Calculated properties

When the metal atom (of those within 4 Å) whose 1s level changes most at an O vacancy (charge +2) in non-crystalline InGaZnO4 formed by cooling at 270 kelvin per picosecond is calculated with LAK on r2SCAN geometries (remark: such values missed their lab check; a learned potential made the glass; most sites include a lasting rearrangement of the glass), the size of the quadrupole coupling C_Q of ⁷¹Ga (mean over 8 sites where that is Ga) is 35.6 MHz, the size of the quadrupole coupling C_Q of ⁷¹Ga (lowest of 8 sites where that is Ga) is 23.3 MHz, the size of the quadrupole coupling C_Q of ⁷¹Ga (highest of 8 sites where that is Ga) is 60.3 MHz and the scatter (1σ) of the size of the quadrupole coupling C_Q of ⁷¹Ga (over 8 sites where that is Ga) is 12.5 MHz.